Q: What does r2SCAN+rVV10 give for CsCuCd$_{3}$Te$_{4}$ [C222, No. 21]?
A: The enthalpy of formation is -0.6 eV/atom.

Task: estimate the PBE result for Rb$_{2}$MnTe$_{2}$ [Ibam, No. 72].
Answer: density 3.97 g/cc, E$_{hull}$ (compound itself excluded from the hull) -33 meV per atom and cohesive energy 2.84 eV/atom